Simulation summary

compound  space group  case  method  remark  result
AlNi  Pm-3m  in hydrostatic tension  DFT (r2SCAN)  -  minimum Christoffel stiffness over all directions and polarisations (8% mean linear strain) 18.3 GPa
Fe  Im-3m  in shear on (110) along [1-10], other stresses relaxed  DFT (PBEsol)  -  ρv² of the slowest elastic wave under 21% shear strain 16.4 GPa
Rh  Fm-3m  under a constant hydrostatic tension of 2 GPa, in shear on (111) along [11-2], other stresses relaxed, stress and strain counted from the hydrostatic state  DFT (r2SCAN)  -  ρv² of the slowest elastic wave under 12.2% shear strain 27.4 GPa
Ir  Fm-3m  in compression along [111], other stresses relaxed  DFT (r2SCAN)  past the first instability in r2SCAN  stiffness of the softest long-wavelength acoustic mode at 10% compressive strain 110.1 GPa; stiffness of the softest long-wavelength acoustic mode at 12% compressive strain 63.7 GPa; stiffness of the softest long-wavelength acoustic mode at 14% compressive strain 1.7 GPa
NiSi  Pnma  MnP-type structure, axes b < a < c, in shear on (010) along [100], other stresses relaxed  DFT (r2SCAN)  -  ρv² of the slowest elastic wave under 14% shear strain 27.3 GPa
AlRu  Pm-3m  under a constant hydrostatic pressure of 8 GPa, in tension along [111], other stresses relaxed, stress and strain counted from the hydrostatic state  DFT (r2SCAN)  run without spin, though a magnetic state lies lower at the highest stress; past the first instability in r2SCAN  stiffness of the softest long-wavelength acoustic mode at a tensile strain of 15% 30.3 GPa
ZrN  Fm-3m  in tension along [100], other stresses relaxed  DFT (r2SCAN)  past the first instability in r2SCAN  stiffness of the softest long-wavelength acoustic mode at a tensile strain of 10% 69.2 GPa
Mo  Im-3m  under a constant hydrostatic pressure of 4 GPa, in tension along [100], other stresses relaxed, stress and strain counted from the hydrostatic state  DFT (r2SCAN)  -  stiffness of the softest long-wavelength acoustic mode at a tensile strain of 12.5% 9.5 GPa
Ga2O3  C2/m  β-gallia-type structure, axes b < c < a, β = 104°, in biaxial tension in (010), equal strains in the plane, free along its normal  DFT (r2SCAN)  past the first instability in r2SCAN  minimum acoustic tensor eigenvalue ρv² under 8% biaxial strain -28.3 GPa
W  Im-3m  in tension along [110], other stresses relaxed  DFT (r2SCAN)  -  stiffness of the softest long-wavelength acoustic mode at a tensile strain of 15% 25.7 GPa; stiffness of the softest long-wavelength acoustic mode at a tensile strain of 20% 7.2 GPa
Ta  Im-3m  in compression along [111], other stresses relaxed  DFT (r2SCAN)  past the first instability in r2SCAN  stiffness of the softest long-wavelength acoustic mode at 10% compressive strain 32.3 GPa; stiffness of the softest long-wavelength acoustic mode at 12% compressive strain 28.5 GPa; stiffness of the softest long-wavelength acoustic mode at 20% compressive strain -29.9 GPa; stiffness of the softest long-wavelength acoustic mode at 30% compressive strain -277.5 GPa
TaLiO3  R3c  LiNbO3-type structure, in shear on (0001) along [1-100], other stresses relaxed  DFT (r2SCAN)  -  ρv² of the slowest elastic wave under 12.2% shear strain 21.5 GPa
MgO  Fm-3m  in shear on (111) along [1-10], other stresses relaxed  DFT (r2SCAN)  -  ρv² of the slowest elastic wave under 14% shear strain 52.6 GPa
TiSi2  Fddd  C54 structure, axes b < a < c, in shear on (001) along [010], other stresses relaxed  DFT (r2SCAN)  past the first instability in r2SCAN  ρv² of the slowest elastic wave under 24.5% shear strain -92.3 GPa
Cu  Fm-3m  under a constant hydrostatic tension of 2 GPa, in tension along [100], other stresses relaxed, stress and strain counted from the hydrostatic state  DFT (r2SCAN)  past the first instability in r2SCAN  stiffness of the softest long-wavelength acoustic mode at a tensile strain of 12.5% -6.6 GPa; stiffness of the softest long-wavelength acoustic mode at a tensile strain of 15% -11.0 GPa; stiffness of the softest long-wavelength acoustic mode at a tensile strain of 22.5% -21.2 GPa; stiffness of the softest long-wavelength acoustic mode at a tensile strain of 30% -26.1 GPa
CoSi2  Fm-3m  fluorite-type structure, in biaxial tension in (100), equal strains in the plane, free along its normal  DFT (r2SCAN)  past the first instability in r2SCAN  minimum acoustic tensor eigenvalue ρv² under 14% biaxial strain -4.4 GPa; minimum acoustic tensor eigenvalue ρv² under 16% biaxial strain -105.8 GPa; minimum acoustic tensor eigenvalue ρv² under 18% biaxial strain 0.1 GPa; minimum acoustic tensor eigenvalue ρv² under 20% biaxial strain 8.7 GPa